With DFT-LDA, we obtain for Mo₄MnGaSe₈ in F4̄3m, cubic (-3% biaxial strain in the (111) plane) (remark: doubtful: the smearing may have much effect on the result) a net spin moment of 0.28 Bohr magnetons per atom.

With vdW-DF-cx, we obtain for Ni₄Co₂AuIn₃ in Pm, monoclinic a net spin moment of 0.39 Bohr magnetons per atom.

Calculations on RbFeCl₃ in Pm3̄m, cubic (-1.5% uniaxial strain along [001]) with LDA+U yield a net spin moment of 0.00 Bohr magnetons per atom.

Calculations on HfNi₇ in P6̄m2, hexagonal with HSE (remark: doubtful: the cell isn't fully relaxed) yield a net spin moment of 0.51 Bohr magnetons per atom.